Simulation summary

Cs2CdPbBr6 [#225] (-1% (001) biaxial strain) was studied in DFT-PBE, where its hole effective mass m_h* harmonically averaged over directions equals 0.500 m0.
Within PET-MAD-S 1.6 (machine-learned potential), Ta3WC2 [#164] (ordering with P-3m1 symmetry, 12% of pairs unlike) is found to have a cell volume per atom of 13.5 Å³ per atom.
1T-nickel ditelluride [#164] (-3% axial strain in the [0001] direction) was studied in DFT-PBE, where its DOS near E_F (about ±0.2 eV) equals 0.511 states/eV per atom and its mean Fermi velocity ⟨v_F⟩ equals 6.018 10⁵ m/s.
Within DFT-PBE, IrCo [R-3m] (+1.6% uniaxial strain along [11-20], other dimensions held) (remark: not the ground state) is found to have a magnetic moment per atom of 0.88 μ_B/atom.